First-principles data

[DFT-PBEsol] LiNbO₃(001) slab [C2/c], 14.7 Å slab: nearest-neighbor distance averaged over all atoms = 1.887 Å, distance between the top and bottom atomic planes of the slab = 16.08 Å, separation of the closest pair of atoms = 1.747 Å
[DFT-PBE] RhNiAl₂(110) slab [P4/mmm], 4.2 Å slab: nearest-neighbor distance averaged over all atoms = 2.502 Å, distance between the top and bottom atomic planes of the slab = 2.167 Å, separation of the closest pair of atoms = 2.481 Å
[DFT-PBE] TiW2 [C2/m], (110) surface, 7.8 Å film: nearest-neighbor distance averaged over all atoms = 2.604 Å, distance between the top and bottom atomic planes of the slab = 6.319 Å, separation of the closest pair of atoms = 2.518 Å
[DFT-PBE] monoclinic HfO₂(010) slab, 7.8 Å slab: nearest-neighbor distance averaged over all atoms = 2.020 Å, distance between the top and bottom atomic planes of the slab = 6.778 Å, separation of the closest pair of atoms = 1.924 Å
[DFT-PBEsol] FeB-type YNi [Pnma], (001) surface, 10.8 Å film: nearest-neighbor distance averaged over all atoms = 2.589 Å, distance between the top and bottom atomic planes of the slab = 9.511 Å, separation of the closest pair of atoms = 2.427 Å
[DFT-r2SCAN] CaPd₂As₂(100) slab [I4/mmm], 6.4 Å slab: nearest-neighbor distance averaged over all atoms = 2.582 Å, distance between the top and bottom atomic planes of the slab = 4.709 Å, separation of the closest pair of atoms = 2.435 Å
[PBE+D3(BJ)] W₂ReS₆ [Cm], 2D form, thickness of 2 layers: nearest-neighbor distance averaged over all atoms = 2.402 Å, thickness t measured between outermost atomic centres = 9.239 Å, average layer-to-layer distance = 6.049 Å
[DFT-r2SCAN] AlBN₂(112̄0) slab [P3m1], 4.3 Å slab: nearest-neighbor distance averaged over all atoms = 1.571 Å, distance between the top and bottom atomic planes of the slab = 3.048 Å, separation of the closest pair of atoms = 1.425 Å
[DFT-PBE] InBNP(112̄0) slab [P3m1], 8.4 Å slab: nearest-neighbor distance averaged over all atoms = 1.770 Å, distance between the top and bottom atomic planes of the slab = 6.934 Å, separation of the closest pair of atoms = 1.391 Å
[DFT-PBE] AlGa₅P₆(010) slab [Cm], 5.8 Å slab: nearest-neighbor distance averaged over all atoms = 2.360 Å, distance between the top and bottom atomic planes of the slab = 4.309 Å, separation of the closest pair of atoms = 2.342 Å
[DFT-PBE] Zr2OsCu [P4/mmm], (110) surface, 4.6 Å film: nearest-neighbor distance averaged over all atoms = 2.655 Å, distance between the top and bottom atomic planes of the slab = 2.365 Å, separation of the closest pair of atoms = 2.642 Å
[DFT-PBEsol] orthorhombic FeTe₂(010) slab, 15.4 Å slab (remark: doubtful): nearest-neighbor distance averaged over all atoms = 2.478 Å, distance between the top and bottom atomic planes of the slab = 14.24 Å, separation of the closest pair of atoms = 2.392 Å
[DFT-PBE] ZrTa₂C₃(010) slab [Immm], 6.8 Å slab: nearest-neighbor distance averaged over all atoms = 2.197 Å, distance between the top and bottom atomic planes of the slab = 4.682 Å, separation of the closest pair of atoms = 2.099 Å
[DFT-PBEsol] MgAg₂(001) slab [Cmcm], 9.5 Å slab: nearest-neighbor distance averaged over all atoms = 2.823 Å, distance between the top and bottom atomic planes of the slab = 7.370 Å, separation of the closest pair of atoms = 2.816 Å
[DFT-PBEsol] RhAl3 [P-6m2], (11-20) surface, 4.4 Å film: nearest-neighbor distance averaged over all atoms = 2.519 Å, distance between the top and bottom atomic planes of the slab = 2.913 Å, separation of the closest pair of atoms = 2.421 Å
[DFT-PBE] Li₂CuO₂(010) slab [Immm], 7.4 Å slab: nearest-neighbor distance averaged over all atoms = 1.916 Å, distance between the top and bottom atomic planes of the slab = 5.658 Å, separation of the closest pair of atoms = 1.852 Å
[rev-vdW-DF2] FeCl2 [R-3m], sheet, 2 layers: nearest-neighbor distance averaged over all atoms = 2.449 Å, thickness t measured between outermost atomic centres = 8.725 Å, average layer-to-layer distance = 5.900 Å
[DFT (LDA)] InP, (110) surface slab, t ≈ 12 Å, outermost P atoms replaced with As: nearest-neighbor distance averaged over all atoms = 2.518 Å, thickness t measured between outermost atomic centres = 11.07 Å, minimum distance d_min from a substitution site to any atom in the rest of the slab = 2.565 Å
[DFT-PBEsol] Cu₂Al₃, (0001) surface slab, t ≈ 10 Å, outermost Al atoms replaced with Co: nearest-neighbor distance averaged over all atoms = 2.366 Å, thickness t measured between outermost atomic centres = 8.124 Å, minimum distance d_min from a substitution site to any atom in the rest of the slab = 2.331 Å
[DFT-PBEsol] YSc2InN4 [I4/mmm], (100) surface, 4.6 Å film: nearest-neighbor distance averaged over all atoms = 2.180 Å, distance between the top and bottom atomic planes of the slab = 2.772 Å, separation of the closest pair of atoms = 2.077 Å
[DFT-PBE] Sc2AlN3, (10-10) film, about 8 Å thick ({211} on the underlying cubic axes), with Ga for the outermost Sc: nearest-neighbor distance averaged over all atoms = 1.965 Å, thickness t measured between outermost atomic centres = 6.725 Å, minimum distance d_min from a substitution site to any atom in the rest of the slab = 1.903 Å
[PBE+D3(BJ)] ZrSeTe [P3m1], 2D form, thickness of 4 layers: nearest-neighbor distance averaged over all atoms = 2.747 Å, thickness t measured between outermost atomic centres = 22.45 Å, average layer-to-layer distance = 6.339 Å
[DFT-PBEsol] LaNi₂B₂C(100) slab [I4/mmm], 7.5 Å slab: nearest-neighbor distance averaged over all atoms = 1.855 Å, distance between the top and bottom atomic planes of the slab = 5.824 Å, separation of the closest pair of atoms = 1.464 Å
[DFT-PBE] FeCu₃(110) slab [P4/mmm], 3.6 Å slab: nearest-neighbor distance averaged over all atoms = 2.482 Å, distance between the top and bottom atomic planes of the slab = 1.762 Å, separation of the closest pair of atoms = 2.396 Å